Q: What does r2SCAN meta-GGA give for a free-standing 0.85 nm diameter [100] nanowire of TiAl (P4/mmm) (indices of the four-atom cell, 14 atoms per repeat, as Al7Ti7) (remark: magnetic here, unlike the bulk, perhaps spuriously)?
A: The mean change in bond length on relaxing from the ideal cut is -1.9 % and the largest distance between nuclei across the wire is 7.0 Å.